Computed values

Q: What does DFT-LDA give for In2Ga2N3As in Pmm2, no. 25 (+3.6% biaxial strain in the (010) plane, other dimensions held)?
A: The N(E) within ~0.2 eV of EF is 0.134 states/eV per atom, the elastic strain energy is 33.96 meV per atom and the average in-plane stress (σxx + σyy)/2 (tensile > 0) is 8.894 GPa.

Q: What does WC give for Ge2Sn4SiC in Amm2, no. 38 (+0.8% uniaxial strain along [100])?
A: The N(E) within ~0.2 eV of EF is 0.212 states/eV per atom.

Q: What does r²SCAN+SOC give for HfPtNiSi2 in I-4m2, no. 119?
A: The N(E) within ~0.2 eV of EF is 0.593 states/eV per atom.

Q: What does DFT (PBEsol) give for vanadium aluminum carbide MAX phase (-3% uniaxial strain along [11-20])?
A: The N(E) within ~0.2 eV of EF is 0.541 states/eV per atom, the elastic strain energy is 11.37 meV per atom and the uniaxial stress (tension positive) is -10.32 GPa.

Q: What does DFT (PBEsol) give for HfTa2W3 in Cmm2, no. 35 (on the lattice of TiTa2W3)?
A: The N(E) within ~0.2 eV of EF is 0.863 states/eV per atom, the Drude plasma energy ħω_p averaged over directions is 6.193 eV and the orientationally averaged ρλ figure of merit is 7.833 10⁻¹⁶ Ω m².

Task: estimate the DFT (PBEsol) result for Nb6W in C2/m, no. 12.
Answer: N(E) within ~0.2 eV of EF 1.222 states/eV per atom, Hill shear modulus 36.78 GPa, aggregate Young's modulus Y (VRH) 103.9 GPa, Poisson's ratio (Voigt–Reuss–Hill average) 0.412, polycrystalline P-wave velocity 4.904 km/s and transverse acoustic velocity vT in polycrystalline form 1.897 km/s

Task: estimate the DFT (r2SCAN) result for SiGe in P63/mmc.
Answer: N(E) within ~0.2 eV of EF 0.320 states/eV per atom, mean magnitude of the group velocity on the Fermi surface 12.14 10⁵ m/s and energy difference ΔE with respect to the zincblende phase 454.1 meV per atom

Q: What does MS-PBEl give for CaLa2Zn in P4/mmm?
A: The N(E) within ~0.2 eV of EF is 1.065 states/eV per atom and the mean magnitude of the group velocity on the Fermi surface is 2.472 10⁵ m/s.

Task: estimate the vdW-DF3-opt2 result for Zr2InN in R3m, no. 160.
Answer: N(E) within ~0.2 eV of EF 0.459 states/eV per atom and mean magnitude of the group velocity on the Fermi surface 3.710 10⁵ m/s

Task: estimate the r²SCAN+D3(BJ)+SOC result for WCuAl in P3112, no. 151.
Answer: N(E) within ~0.2 eV of EF 0.531 states/eV per atom

Task: estimate the r²SCAN+rVV10+SOC result for VPd2 in Immm.
Answer: N(E) within ~0.2 eV of EF 0.790 states/eV per atom and mean magnitude of the group velocity on the Fermi surface 4.196 10⁵ m/s

Q: What does DFT (PBEsol) give for NbAgCu4 in F-43m, no. 216?
A: The N(E) within ~0.2 eV of EF is 0.472 states/eV per atom, the Hill shear modulus is 78.63 GPa, the aggregate Young's modulus Y (VRH) is 205.3 GPa, the elastic constant C11 is 262.1 GPa, the elastic constant C12 is 133.4 GPa and the elastic constant C44 is 89.92 GPa.